Within r2SCAN with HSE06 band edges, Rh on Si's site in beta-Si3N4 (P63/m) (in the growth that favours it most, with chemical potentials relative to the elements of -0.36 eV for Rh and -1.6 eV for Si) (remark: an unsure finite-size correction; not checked against measurements) is found to have a formation energy at the VBM for charge state -3 of 17.04 eV, a formation energy at the VBM for charge state -4 of 21.68 eV and a formation energy at the VBM for charge state -5 of 27.20 eV.
Within r2SCAN with HSE06 band edges, the Au_Zr defect in ordered Hf₀.₅Zr₀.₅O₂ (P1̄) (ordered phase of the alloy, optimal growth conditions for incorporation, chemical potentials of 0 eV (Au) and -9.04 eV (Zr) relative to their elemental references) (remark: not checked against measurements) is found to have a formation energy at the VBM for charge state +1 of 2.24 eV, a formation energy at the VBM for charge state 0 of 3.98 eV, a formation energy at the VBM for charge state -1 of 5.20 eV, a formation energy at the VBM for charge state -2 of 8.50 eV, a formation energy at the VBM for charge state -3 of 12.27 eV and a formation energy (E_F = E_g/2) of 2.51 eV.
The Na_Si defect in ordered Ge₀.₂₅Si₀.₇₅ (P4̄m2) (ordered alloy, 2g site coordinated by 2 Si and 2 Ge (mean distance 2.38 Å), growth conditions minimizing the formation energy, μ_Na = -0.42 eV and μ_Si = 0 eV referenced to the elemental phases) was studied in r2SCAN with HSE06 band edges (remark: not converged with the cell's size; not checked against measurements), where its formation energy at the VBM for charge state +1 equals 3.62 eV, its formation energy at the VBM for charge state 0 equals 3.90 eV, its formation energy at the VBM for charge state -1 equals 4.83 eV, its formation energy at the VBM for charge state -2 equals 5.75 eV and its formation energy (E_F = E_g/2) equals 3.90 eV.
Within hybrid DFT (HSE06), the N_O defect in polar orthorhombic O₂Zr (site 4a, first shell 3 × Zr and 1 × O at 2.23 Å on average, μ_i = μ_i(elemental)) (remark: not checked against measurements) is found to have a formation energy at the VBM for charge state 0 of 5.35 eV and a formation energy at the VBM for charge state -1 of 7.52 eV.
The Ruᵢ defect in GaN (best-case growth conditions for incorporation, μ_Ru = -0.79 eV with the elemental standard state as zero) was studied in r2SCAN with HSE06 band edges (remark: a lower state may be missing; an unsure finite-size correction; not checked against measurements), where its formation energy at the VBM for charge state +3 equals 4.00 eV.